* chalcopyrite CuGaTe2 (space group I-42d), on the r2SCAN+rVV10 structure: r2SCAN0 computed bandgap energy 2.2 eV [measured: band gap = 1.23 eV (chalcopyrite)]